Simulation summary

With HSE, we obtain for a substitutional selenium impurity at the chlorine site in Br5 Cl1 Rb2 Zr1 (I4mm, No. 107) (on 1 of 4 sublattice sites) a net μ_spin per cell of 1 μ_B and a largest on-site spin moment of 0.596 μ_B. Calculations on neutral silicon on the germanium site (site 4 of 7) in ordered Ge0.7Si0.3 (Cm, No. 8) (30-atom host supercell) with B3LYP yield a calculated largest Eg near the Fermi energy of 1.495 eV and a calculated energy of the lowest unoccupied state relative to the highest occupied state of 1.495 eV.